When Pd3NiCu2 in No. 123 is calculated with LDA, the average DOS within approximately ±0.2 eV of the Fermi level is 0.949 states/eV per atom, the degree of spin polarisation around EF is -51.36 % and the largest atomic spin magnetic moment is 0.809 μB.

We ran r²SCAN on Fe4CoNi2 in No. 42 (under biaxial strain of +3% in the (001) plane) and found that its average DOS within approximately ±0.2 eV of the Fermi level is 0.707 states/eV per atom, its degree of spin polarisation around EF is -60.85 %, its largest atomic spin magnetic moment is 2.986 μB, its E_strain is 20.13 meV/atom and its half-trace of the in-plane stress tensor (compression negative) is 8.278 GPa.

We ran r²SCAN on Ta2WB6 in No. 166 and found that its average DOS within approximately ±0.2 eV of the Fermi level is 0.344 states/eV per atom.

We ran GGA-PBEsol on niobium diphosphide in No. 191 and found that its average DOS within approximately ±0.2 eV of the Fermi level is 0.705 states/eV per atom and its average band velocity magnitude at EF is 6.096 10⁵ m/s.